DFT results

crystal & system & method & remark & surface stress component parallel to the 5.06 Å lattice vector (positive = tensile) [N/m] & τ_⊥ (surface stress normal to the 5.06 Å cell edge, tension positive) [N/m] & magnitude of the surface shear stress along the 5.06 Å cell edge [N/m] \\
\hline
a free-standing (010) film of 8 cation layers cut from antipolar orthorhombic (Pbca) Hf0.5Zr0.5O2 & indexed on a 10.0 × 5.2 × 5.1 Å cell, Hf and Zr in alternate planes, bare & r2SCAN+rVV10 & not checked against measurements & -1.03 & -2.94 & 0.00 \\